Computed values

| Compound | Space group | System | Functional | Remark | Result |
|---|---|---|---|---|---|
| Ir | #225 | decohesion at a (111) layer of silicon atoms substituting for iridium, Si coverage 3.91 atoms nm⁻² or 1 per 4 primitive 1×1 cells, no net cell charge, cleavage through a 2.22 Å interlayer gap | r2SCAN meta-GGA | this method missed its lab check | change in relaxed work of separation per Si atom (bulk-to-surface segregation energy, negative if embrittling) -0.66 eV; relative shift of the relaxed separation work from the pure-crystal value -8.1 % |
| Ge | #227 | decohesion at a (100) layer of silicon atoms substituting for germanium, Si coverage 1.55 atoms nm⁻² or 1 per 4 primitive 1×1 cells, no net cell charge, cleavage through a 1.42 Å interlayer gap | r2SCAN+rVV10 on r2SCAN geometries | not checked against measurements; the clean faces are a reconstruction, which may need heat to form | change in relaxed work of separation per Si atom (bulk-to-surface segregation energy, negative if embrittling) 0.25 eV; relative shift of the relaxed separation work from the pure-crystal value 2.5 %; relaxed W_sep (total for the two surfaces) 2.47 J m⁻² |